r²SCAN predicts that MnTlO2 [No. 2] has a bulk modulus B0 of 28 GPa.
PBEsol predicts that the Bi2GeO5(310) surface [No. 36] has a surface formation energy of 0.67 J/m^2.